Compound  Case  Method  Remark  Result
pristine copper (111) substrate  O atom (bonded to C and Si) of intact adsorbed Si(nPr)(OMe)3, coverage 0.67 per nm²  r2SCAN+rVV10  -  O–C bond length 1.43 Å; O–Si bond length 1.62 Å; z − z(top heavy atom of the adsorbate-free surface) 4.4 Å
hydroxylated monoclinic HfO2(-111), with 2.3 terminal OH and 2.3 bridging OH per nm²  O atom (bonded to C) of intact adsorbed Mo(CO)6, coverage 0.76 per nm²  r2SCAN+rVV10  a bond of the surface opens  O–C bond length 1.14 Å; z − z(top heavy atom of the adsorbate-free surface) 4.5 Å
clean c-TaN(100) with a distorted structure  O atom (in CHO2; bonded to C, and to Ta of the surface; one of 2 alike) of reacted HCOOH (split into CHO2 (on Ta) and H (on N)), coverage 0.65 per nm²  r2SCAN+rVV10  the thin slab distorts; the surface is metastable, as it has a lower form; other products may be lower  O–C bond length 1.26 Å; r(O_ads–Ta_surf) 2.15 Å; z − z(top heavy atom of the adsorbate-free surface) 1.5 Å
H/Si₀.₅Ge₀.₅(100)-(2×1) with two H per dimer, one on each atom  O atom (in C5H9O2; bonded to C, and to Si of the surface; accepting an H bond from O) of reacted acetylacetone (enol) (turned into C5H9O2 (with H from the slab, on Si)), coverage 0.82 per nm²  r2SCAN+rVV10  one random arrangement of the alloy; other products may be lower  O–C bond length 1.46 Å; r(O_ads–Si_surf) 1.66 Å; H-bond distance as acceptor, measured to the H on the donor O 1.83 Å; z − z(top heavy atom of the adsorbate-free surface) 1.5 Å
pristine molybdenum (110) substrate  O atom (in C5MoO5; bonded to C, and to Mo of the surface) of the adsorbed product of the step Mo(CO)6 → Mo(CO)5* + CO*, coverage 0.89 per nm²  r2SCAN+rVV10  the product may have lower forms  O–C bond length 1.28 Å; r(O_ads–Mo_surf) 2.09 Å; z − z(top heavy atom of the adsorbate-free surface) 2.2 Å
amorphous SiO2 with 4.1 OH per nm²  O atom (in C2H6HfO2; bonded to C and Hf; accepting an H bond from O; one of 2 alike) of the adsorbed product of the step O-H* + O-Hf(OMe)3* → (O)2Hf(OMe)2* + MeOH (earlier: Hf(OMe)4 monomer binds at O-H and loses OMe as MeOH), coverage 0.69 per nm²  r2SCAN+rVV10  one small patch, and a learned potential made the glass; the surface is metastable, as it has a lower form; the product may have lower forms  O–C bond length 1.41 Å; O–Hf bond length 2.01 Å; H-bond distance as acceptor, measured to the H on the donor O 1.66 Å; z − z(top heavy atom of the adsorbate-free surface) 0.7 Å
pristine cobalt (0001) substrate  O atom (in CO; bonded to C) of reacted W(CO)6 (split into C5O5W (on Co) and CO (on Co)), coverage 1.19 per nm²  r2SCAN+rVV10  other products may be lower  O–C bond length 1.15 Å; z − z(top heavy atom of the adsorbate-free surface) 3.0 Å
pristine ruthenium (0001) substrate  O atom (bonded to C, and to 3 Ru of the surface) of intact adsorbed acetone, coverage 0.99 per nm²  r2SCAN+rVV10  -  O–C bond length 1.40 Å; shortest O–Ru bond length to the surface 2.13 Å; maximum bond length r_max(O–Ru_surf) 2.20 Å; z − z(top heavy atom of the adsorbate-free surface) 1.5 Å
gaseous tetramethoxohafnium (Hf(OMe)4)  O atom (bonded to C and Hf; one of 4 alike), isolated molecule  r2SCAN+rVV10  -  O–C bond length 1.39 Å; O–Hf bond length 1.92 Å
bare RuAl(110) surface  O atom (bonded to C and Ti) of intact adsorbed Ti(OMe)4, coverage 1.00 per nm²  r2SCAN+rVV10  -  O–C bond length 1.40 Å; O–Ti bond length 1.81 Å; z − z(top heavy atom of the adsorbate-free surface) 3.3 Å
hydroxyl-terminated α-Al₂O₃(0001) at a bridging OH coverage of 15.3 nm⁻²  O atom (bonded to C and Hf; one of 4 alike) of intact adsorbed Hf(OiPr)4, coverage 0.73 per nm²  r2SCAN+rVV10  -  O–C bond length 1.40 Å; O–Hf bond length 1.93 Å; z − z(top heavy atom of the adsorbate-free surface) 4.4 Å
4H-carborundum  complex of the O interstitial and a Cl atom occupying a C lattice site, 4H polytype, charge +3, C1 symmetry  RPBE at r2SCAN's lattice  the structure may be metastable in r2SCAN  oxygen–carbon bond distance in the defect center 1.436 Å